First-principles data

We ran LDA on the (100) surface of KLiZnTe2 (space group C2/m) (6.0 Å film) (remark: doubtful: it includes the strain energy of another functional's geometry) and found that its surface energy is 0.39 J/m^2.
When the (010) face of Pb4MgSe5 (space group C2/m, #12) (8.4 Å thick) is calculated with MACE-MPA-0 (machine-learned potential), the surface energy is 0.20 J/m^2.
When the (101) face of Ag2AuS2 (space group I4/mmm, #139) (3.6 Å thick) is calculated with r²SCAN, the surface energy is 0.44 J/m^2.
When the (100) face of Mo3Ti2Si4 (space group P2_1/c, #14) (12.3 Å thick) is calculated with mBEEF (remark: doubtful: it includes the strain energy of another functional's geometry), the surface energy is 1.87 J/m^2.
We ran HSE06 on the (100) face of PdLaMgSi2 (space group I-4m2, #119) (12.5 Å thick) (remark: doubtful: it includes the strain energy of another functional's geometry) and found that its surface energy is 1.47 J/m^2.
When the (111) face of L12 Rh3Ta (4.4 Å thick) is calculated with r2SCAN+D3(BJ), the surface energy is 2.94 J/m^2.
We ran PBEsol+U on the (110) surface of MgZn2Te3 (space group C2221) (11.8 Å film) (remark: doubtful: it includes the strain energy of another functional's geometry) and found that its surface energy is 0.43 J/m^2.
We ran r²SCAN on the (001) face of Sr3Si2As4 (space group C2/c, #15) (9.3 Å thick) and found that its surface energy is 0.46 J/m^2.